Q: What does r2SCAN give for a neutral vacancy on the Mg sublattice (V_Mg) (site 1 of 2) in ordered Mg0.75Zn0.25O (C2/c) (simulation box of 32 atoms)?
A: The net spin magnetisation per cell is 1.998 μ_B and the maximum local spin moment is 0.226 μ_B.

Task: estimate the r2SCAN+D3(BJ)-ATM result for a neutral H interstitial in In3Ga3AlSb7 (Cm) (42-atom cell) (remark: doubtful).
Answer: net spin magnetisation per cell 0.500 μ_B and maximum local spin moment 0.031 μ_B

Q: What does AK13 give for Hf-site vanadium in tetragonal hafnium(IV) oxide (1/16 substitution)?
A: The net spin magnetisation per cell is 1 μ_B and the maximum local spin moment is 1.011 μ_B.

Task: estimate the r2SCAN+rVV10 result for O-site Cl (Cl_O) (2-fold site) in copper(II) metasilicate (Pmma) (1/18 substitution) (remark: not the ground state).
Answer: net spin magnetisation per cell 5 μ_B and maximum local spin moment 0.647 μ_B

Task: estimate the TM result for a neutral Ca interstitial (Ca_i) in CaZnAsH (R-3m) (simulation box of 56 atoms) (remark: doubtful).
Answer: net spin magnetisation per cell 0.015 μ_B

Q: What does MS1 give for P-site Pb (Pb_P) (3-fold site) in MgP2 (Cmce) (1/48 substitution)?
A: The net spin magnetisation per cell is 1.001 μ_B and the maximum local spin moment is 0.200 μ_B.

Task: estimate the GAM result for a neutral Nb vacancy in NbOCl2Br (C2) (30-atom cell).
Answer: net spin magnetisation per cell 1 μ_B and maximum local spin moment 0.401 μ_B

Task: estimate the r2SCAN+D3(BJ) result for O-site Cl (Cl_O) in Sr3CaIrO6 (R-3c) (1/24 substitution).
Answer: net spin magnetisation per cell 3 μ_B and maximum local spin moment 0.525 μ_B

Q: What does rVV10 give for Cd substituting for Tl in Tl2ZrBr6 (R-3) (1 in 8)?
A: The net spin magnetisation per cell is 1 μ_B and the maximum local spin moment is 0.354 μ_B.

Task: estimate the r2SCAN+D3(BJ) result for Au substituting for Mg in MgZn3Si2O8 (Imm2) (1 in 4).
Answer: net spin magnetisation per cell 1 μ_B and maximum local spin moment 0.311 μ_B

Q: What does r2SCAN give for Zn-site Bi (Bi_Zn) in KLiZnO2 (C2/m) (1/6 substitution)?
A: The net spin magnetisation per cell is 1 μ_B and the maximum local spin moment is 0.154 μ_B.

Q: What does HSE06 give for Bi substituting for Ta (site 3 of 3) in Ta3Nb2V2N7 (P3m1) (16.7% Bi) (remark: doubtful)?
A: The net spin magnetisation per cell is 0.251 μ_B and the maximum local spin moment is 0.169 μ_B.

Task: estimate the PBEsol result for a neutral Se-on-Au antisite (Se_Au) (2-fold site) in ScAuOSe (P21) (simulation box of 32 atoms) (remark: doubtful).
Answer: net spin magnetisation per cell 0.333 μ_B and maximum local spin moment 0.060 μ_B

Task: estimate the PBEsol result for Ge-site Ni (Ni_Ge) in chalcopyrite magnesium germanium diphosphide (1/8 substitution) (remark: doubtful).
Answer: net spin magnetisation per cell 0.182 μ_B and maximum local spin moment 0.049 μ_B

Q: What does mBJ give for Bi substituting for Mg in MgF2 (Pbcn) (1 in 8)?
A: The net spin magnetisation per cell is 1 μ_B and the maximum local spin moment is 0.523 μ_B.

Task: estimate the r2SCAN+D3(BJ)-ATM result for a neutral vacancy on the In sublattice (V_In) (next to 4 S) in AgIn5S4Se4 (P-42m) (simulation box of 28 atoms) (remark: doubtful).
Answer: net spin magnetisation per cell 0.333 μ_B and maximum local spin moment 0.141 μ_B